{"compound": "amorphous InGaZnO4 generated with a cooling rate of 3 K/ps", "system": "O atom (bonded to 1 In, 1 Ga and 2 Zn; 3.16 Å from the defect) at an O vacancy (charge 0; the missing O was bonded to 2 In, 1 Ga and 1 Zn; nearest metals Ga at 1.5 Å, Zn at 1.8 Å, In at 2.0 Å, In at 2.5 Å and Zn at 3.3 Å)", "method": "HSE06 on r2SCAN geometries", "remark": "such values missed their lab check; a learned potential made the glass", "¹⁷O NMR quadrupolar coupling parameter C_Q [MHz]": 3.04}